Simulation summary

Crystal  Symmetry  Case  Method  Remark  Result  measured
tetragonal Ir2NiO6 (001)  P4_2/mnm, No. 136  film 9.2 angstroms in thickness  SevenNet-l3i5 (machine-learned potential)  -  surface energy per unit area 1.50 J/m²  -
cubic AsCrTe (001)  P2_13, No. 198  film 9.4 angstroms in thickness  HISS  -  calculated band gap 0.83 eV  -
orthorhombic As7Ga3In5P  Pmm2, No. 25  Si replacing Ga (next to 3 As and 1 P), substitution level 1/6  HSE06  doubtful: it includes the strain energy of another functional's geometry  substitution energy E_sub 1.62 eV  -
hexagonal Fe3RuTa2  P6_3/mmc, No. 194  -  HSE06  -  magnetization M 1.51 μ_B/atom  -
tetragonal Al2N3Sc  I-4m2, No. 119  Si replacing Al, substitution level 1/10  r²SCAN  doubtful  M_tot per cell 0.404 μB; largest on-site spin moment 0.025 μB  -
tetragonal O4SbSc  I4_1md, No. 109  neutral Sc-on-Sb antisite, 24-atom simulation cell  r²SCAN  -  calculated widest band gap in the vicinity of the Fermi level 2.273 eV; calculated occupied-unoccupied gap 0.067 eV  -
tetragonal AuO (110)  I4_1/a, No. 88  film 7.2 angstroms in thickness  PBEsol  -  surface energy per unit area 0.87 J/m²  -
TiIrAu  -  (100) film, about 13 Å thick (on the ordered crystal's own axes), with Pt for the outermost Au  LDA  doubtful  electronic density of states near the Fermi level (within about 0.2 eV) 0.822 states/eV per atom  -
montroydite (mercuric oxide)  Pnma, No. 62  -  B1WC  -  calculated widest band gap in the vicinity of the Fermi level 2.402 eV; calculated occupied-unoccupied gap 2.402 eV  band gap 2.19 eV (photoconductivity)
triclinic AlCdCl4  P-1, No. 2  nanosheet, 1 layer thick  HSE06+D3  -  calculated E_g^dir 4.284 eV  -
monoclinic HfLi2Na2O4  C2/m, No. 12  -  PBEsol  -  lowest optical phonon frequency at Γ (imaginary shown as negative) 140.3 1/cm; average ε_∞ 3.223; orientationally averaged refractive index in the long-wavelength limit 1.795  -
monoclinic Cl8NbW  C2, No. 5  -  SCAN+rVV10  -  ΔE_f -1.29 eV atom⁻¹  -